Compound	System	Functional	Remark	Electron potential energy in vacuum outside the positive polar surface minus that outside the negative one [eV]
freestanding ZrO2 membrane with (011) faces and 8 cation layers, derived from the polar oIII polymorph (Pca2_1)	polar axis along c, under -3% biaxial strain, clean surfaces	HSE06 on r2SCAN+rVV10 geometries	not checked against measurements; it may have no barrier to the lower form; only metastable	-1.50